First-principles data

a-InGaZnO4 (low density, 5.24 g/cc), O atom (bonded to 1 In and 2 Zn; 3.07 Å from the defect) at an O vacancy holding one H (charge +1; as H on metal; the missing O was bonded to 2 Ga and 1 Zn; nearest metals Ga at 1.8 Å, Zn at 2.0 Å, Ga at 2.7 Å, Zn at 3.1 Å and Zn at 3.6 Å); HSE06 on r²SCAN geometries (remark: such values missed their lab check; a learned potential made the glass); quadrupole coupling C_Q of ¹⁷O: 4.12 MHz
a free-standing (001) film of 9 cation layers cut from rutile (P42/mnm) GeO2, bare; one-shot HSE06 on r²SCAN+rVV10 orbitals and geometries (remark: this method missed its lab check; the k-mesh can miss a band edge); ionisation energy (from the bulk band edge, mean of both faces): 8.01 eV
gaseous H2S, name: hydrogen sulfide; ωB97X-D3(BJ); zero-point energy: 0.420 eV
aqueous conversion of [Hg(C2H3O2)(H2O)3]⁺ (roughly trigonal bipyramidal, singlet, ligand bound by 2 carboxyl O) to [Hg(C2H3O2)(H2O)4]⁺ (square pyramidal, singlet, ligand bound by 1 carboxyl O), balanced by liquid water; ligand, in any protonation state: acetate; PBE0-D3(BJ)/SMD//B3LYP-D4 with no outer waters (remark: not checked against measurements); standard Gibbs energy change at 25 °C: 6.2 kJ/mol
bare TiN(100) slab, bis(cyclopentadienyl)dimethylhafnium adsorbed, 1.16 nm² supercell; transition-state theory on optB88-vdW//r²SCAN+rVV10 (remark: not checked against measurements); Arrhenius activation energy of molecular desorption (250 °C): 0.89 eV; log10 of the rate constant of molecular desorption in s⁻¹ (150 °C): 7.5; log10 of the rate constant of molecular desorption in s⁻¹ (250 °C): 9.6; log10 of the rate constant of molecular desorption in s⁻¹ (350 °C): 10.9; log10 of the rate constant of molecular desorption in s⁻¹ (450 °C): 11.9
4H-SiC, P_Si-H_i pair, 4H polytype, charge +1, spin 1/2, on the hexagonal site of Si, about C3v symmetry, nucleus: C with 4 Si at 1.87 to 1.90 Å, 3.55 Å from the atom with the most spin, mean of 3 alike; DD-PBE0 on HSE06 geometries (remark: this charge is never the stable one); isotropic ¹³C hyperfine coupling a: 4.66 MHz; axial ¹³C hyperfine coupling b (A∥ = a + 2b): 0.24 MHz; net spin on the atom (in its Voronoi cell): 0.001 electrons
methylated amorphous SiO2 with 2.8 Si-CH3/nm² and 1.4 OH/nm² (model of SiOCH), reaction [C4H6O2]H* + RuO4 → [C4H6O2]ORuO2(OH)* at a full inhibitor layer of butanoic acid (bound by nPrCOOH + OH* → C4H7O2* + H2O; 0.7 per nm²), 1.45 nm² supercell; ωB97M-V//r²SCAN+rVV10 (remark: not checked against measurements; its electronic state is in doubt; one patch of a glass that a learned potential made; the slab may have a lower form); transition-state energy (relative to the separated reactants): 0.68 eV; activation barrier (from the adsorbed state): 1.11 eV
Hf in place of one Mo atom 0.6 Å below the Si-terminated Mo3Si(110) surface; BEEF-vdW on rescaled rev-vdW-DF2 geometries (remark: the same calculation in rev-vdW-DF2 missed its lab check on pure metals); substitution energy (Hf taken from solid Hf, Mo returned to solid Mo): -1.05 eV; segregation energy (from the like site 4.1 Å deep, negative if this site is favored): -0.97 eV
NF3 adsorbed on the hydroxylated (10-10) surface of wurtzite ZnO carrying 3.0 terminal OH, 3.0 bridging OH and 3.0 H2O per nm², molecularly adsorbed at 0.75 per nm²; RPBE-D3//r²SCAN+rVV10 (remark: not checked against measurements; at best metastable, as a reacted form is lower in r2SCAN+rVV10); adsorption energy (negative if bound): -0.13 eV
c-In2O3, Zn_i defect, charge +2, defect conc. 1E20 cm-3, w/o free-carrier scattering; HSE06 (partly with r²SCAN force constants) + T-matrix and Boltzmann transport (remark: the same calculation in r2SCAN missed its lab check on dopants that give free carriers; the defect's scattering is probably a little low); reduction of the lattice thermal conductivity at 300 K: 31 %; added thermal resistivity at 300 K: 35 m K/kW
Al7BN8 (space group Cm), interstitial H, an ordered alloy, with the pure elements as reservoirs; r²SCAN with HSE06 band edges (remark: a lower state may be missing; not checked against measurements); formation energy with Fermi level in mid gap: -0.17 eV; most stable charge with Fermi level in mid gap: 1 e
an isolated pair of neutral Tc and Bi atoms, lowest electronic state found, spin-unrestricted; scalar-relativistic MP2 (remark: unlike r2SCAN's); net number of unpaired spins (0.5 Å apart): 2; net number of unpaired spins (1 Å apart): 0.00; net number of unpaired spins (1.1 Å apart): 0.00; net number of unpaired spins (1.2 Å apart): 0.00; net number of unpaired spins (1.8 Å apart): 0.00; net number of unpaired spins (2 Å apart): 0.00
TiAl3-type HfGa3, cell and coordinates from the r²SCAN meta-GGA; LAK; ballistic conductance per area (across the (001) plane): 0.463 ×10¹⁵ S/m²; ballistic conductance per area (across the (100) plane): 0.526 ×10¹⁵ S/m²; ballistic conductance per area (across the (110) plane): 0.481 ×10¹⁵ S/m²; ballistic conductance per area (across the (101) plane): 0.524 ×10¹⁵ S/m²; ballistic conductance per area (across the (111) plane): 0.484 ×10¹⁵ S/m²
polar orthorhombic ZrO2 (space group 29) with cation-site Ca at 3.12% and compensating O vacancies on 1.56% of the O sublattice, stress-free, Zr31CaO63 SQS supercell, one configuration; r²SCAN+rVV10 (remark: not checked against measurements); lattice constant a: 5.273 Å; lattice constant b: 5.065 Å; lattice constant c: 5.103 Å
layer of adsorbed N(CH3)2 on Si-terminated HfSi(210) (lattice parameters b < c < a), surface cell area 1.07 nm²; optB88-vdW//rev-vdW-DF2 (remark: not checked against measurements; the surface itself rearranges); mean formation energy per adsorbate (6.5 per nm², against CH4(g), NH3(g) and H2(g)): 1.66 eV
InMe3 adsorbed on fluorinated anatase TiO2(101), with 5.2 terminal F and 5.2 bridging F per nm², molecularly adsorbed at 0.86 per nm²; r²SCAN+rVV10 (remark: not checked against measurements; the gap nearly closes, so it's sensitive to the cell and method; at best metastable, as a reacted form is lower in r2SCAN+rVV10); adsorption energy (negative if bound): -0.80 eV
AlN(0001), with NH2 on three in four of the top Al atoms and NH3 on the rest, carrying the product of N-H* + Ru(EtCp)2 → N-Ru(EtCp)* + EtCpH, H2 adsorbed, 1.00 nm² cell, gas at 10 Pa; transition-state theory on rev-vdW-DF2//r²SCAN+rVV10 (remark: not checked against measurements; the polar slab has an unscreened field; the precursor's own reaction is doubtful; the reference surface relaxed to a lower form); log10 of the equilibrium fractional coverage by the intact molecule, ignoring reactions (250 °C): -7.3
SiI2 on tetragonal WSi2(112) with Si termination; rev-vdW-DF2 (remark: a pose with a barely broken bond is lower; some starts fell apart, so it may be short-lived); shortest bond from adsorbate Si to surface Si: 2.27 Å; shortest bond from adsorbate Si to surface W: 2.56 Å; longest I-Si bond length within the adsorbate: 2.52 Å
polar orthorhombic (Pca21) Hf0.5Zr0.5O2 with Tb on 12.5% of the cation sites and compensating vacancies on 3.12% of the O sites, stress-free, one quasi-random Hf14Zr14Tb4O62 cell; r2SCAN meta-GGA (remark: not checked against measurements); lattice constant a: 5.281 Å; lattice constant b: 5.095 Å; lattice constant c: 5.146 Å
amorphous Al2O3 film surface with an areal OH density of 7.2/nm², MoF6 adsorbed on a full inhibitor layer of (dimethylamino)trimethylsilane (bound by SiMe3(NMe2) + H* → SiC3H9* + C2H7N; 2.7 per nm²), cell footprint 1.11 nm², gas pressure set to 10 Pa; transition-state theory on rev-vdW-DF2//r²SCAN+rVV10 (remark: not checked against measurements; one patch of a glass that a learned potential made; the slab has a lower form; with estimated vibrations); log10 of the equilibrium fractional coverage by the intact molecule, ignoring reactions (400 °C): -9.6
IrF5 adsorbed on Si-terminated IrSi(011) (axes b < a < c); detailed balance with unit sticking on RPBE//rev-vdW-DF2 (remark: the same calculation in rev-vdW-DF2 missed its lab check on binding energies; some starts fell apart, so it may be short-lived); log10 of the desorption rate constant in s⁻¹ (200 °C): -27.7; log10 of the desorption rate constant in s⁻¹ (300 °C): -19.7; log10 of the desorption rate constant in s⁻¹ (400 °C): -14.1
clean (110) surface of RuAl, Al atom (bonded to 3 C, and to 2 Ru and Al of the surface) of intact adsorbed AlMe3, θ = 1.00 nm⁻²; r²SCAN ΔSCF on r²SCAN+rVV10 geometries (remark: not checked against measurements); core-level Al 2p3/2 binding-energy shift (relative to Al bonded to 3 C in gaseous AlMe3, after adding the adsorbate-free surface's work function): -1.85 eV; initial-state part of the Al 2p3/2 shift (relative to Al bonded to 3 C in gaseous AlMe3, after adding the adsorbate-free surface's work function): 1.01 eV; final-state (screening) part of the Al 2p3/2 shift (relative to Al bonded to 3 C in gaseous AlMe3, after adding the adsorbate-free surface's work function): -2.86 eV
bcc Mo(110)–fcc Cu(111) heterointerface (interfacial O, Γ = 7.8 atoms/nm²), layers listed bottom to top, 11:14 commensurate supercell, up to 1.7% strain, close-packed directions misaligned by 4° between successive crystals; r²SCAN + Landauer transport (remark: this method missed its lab check on sharp joins of pure metals; an idealized interface); specific resistance: 1.33 fΩ m²; mean electron reflection probability (incident from the lower Mo): 60.8 %; mean electron reflection probability (incident from the upper Cu): 59.5 %; Landauer conductance per area: 0.4521 ×10¹⁵ S/m²
amorphous In-Ga-O with In:Ga = 1:5, Ga atom (bonded to 5 O; 2.50 Å from the defect) at interstitial H (charge -1; as a hydroxyl; nearest metals Ga at 2.5 Å, Ga at 2.5 Å, Ga at 2.7 Å, Ga at 3.0 Å and Ga at 3.1 Å); HSE06 on r²SCAN geometries (remark: such values missed their lab check; a learned potential made the glass; metals trap two of the electrons, and in HSE06 such forms are almost never as stable as charge +1; includes a lasting rearrangement of the glass); quadrupole coupling C_Q of ⁷¹Ga: 19.3 MHz